DFT results

With PW6B95-D3(BJ)//ωB97X-D3(BJ), we obtain for the reactant complex of the gas-phase abstraction Cu(P(CH3)3)(acac) + Cl → Cu(P(CH2)(CH3)2)(acac) + HCl (doublet; acac: acetylacetonate) (remark: not checked against measurements) a ΔH_298 with respect to the isolated reactants of -236.5 kJ mol⁻¹.

With ωB97M-V/SMD//B3LYP-D4, we obtain for the aqueous cleavage of the Si-N bond of Si(NH2)2(OH)-NHSiH3 (a cluster model of silicon nitride) by H3PO4 (6 further explicit waters, etchant at 1 mol/L, associative path) (remark: this method missed its lab check; probably overstates the barrier, as another protonated group would leave first; another path, with a much lower barrier, may be taken instead; ωB97M-V's Si-N barriers are far below those from measured etch rates) an activation free energy at 25 °C (largest rise from the reactants or any earlier minimum) of 40.6 kJ mol⁻¹ and a decadic logarithm of the Eyring–Polanyi rate per bond in s⁻¹ at 25 °C with etchant at 1 mol dm⁻³ of 5.7.